- W(CO)6(g) + 18 H2(g) → W(s) + 6 CH4(g) + 6 H2O(g): r2SCAN+rVV10//rev-vdW-DF2 (remark: this method missed its lab check, putting depositions too far uphill) ΔE_rxn (electronic) -13.34 eV, Gibbs reaction energy at 200 °C, all gases at 1 bar each -6.75 eV, Gibbs reaction energy at 300 °C, all gases at 1 bar each -6.00 eV, Gibbs reaction energy at 400 °C, all gases at 1 bar each -5.18 eV
- reaction Co(EtCp)2(g) + 5 (CH3)3CNH2(g) → Co(s) + 5 CH3C(CH2)NH2(g) + 19/2 C2H4(g): optB88-vdW//rev-vdW-DF2 (remark: this method missed its lab check, putting depositions too far uphill) ΔE_rxn (electronic) 10.59 eV, Gibbs reaction energy at 200 °C, all gases at 1 bar each 2.76 eV, Gibbs reaction energy at 300 °C, all gases at 1 bar each 1.29 eV, Gibbs reaction energy at 400 °C, all gases at 1 bar each -0.15 eV
- reaction 1/2 [CoCl2]2(g) + 5/4 Si2H6(g) → CoSi2(s) + 1/2 SiCl4(g) + 15/4 H2(g): RPBE//rev-vdW-DF2 (remark: this method missed its lab check, putting depositions too far uphill) ΔE_rxn (electronic) -3.18 eV, Gibbs reaction energy at 200 °C, all gases at 1 bar each -4.19 eV, Gibbs reaction energy at 300 °C, all gases at 1 bar each -4.37 eV, Gibbs reaction energy at 400 °C, all gases at 1 bar each -4.56 eV
- reaction NiCp(NO)(g) + 11 O3(g) → Ni(s) + 5 CO2(g) + 3/2 H2(g) + NO(g) + 11 O2(g) + H2O(g): optB88-vdW//rev-vdW-DF2 (remark: this method missed its lab check, putting depositions too far uphill) ΔE_rxn (electronic) -36.91 eV, Gibbs reaction energy at 200 °C, all gases at 1 bar each -42.01 eV, Gibbs reaction energy at 300 °C, all gases at 1 bar each -43.06 eV, Gibbs reaction energy at 400 °C, all gases at 1 bar each -44.09 eV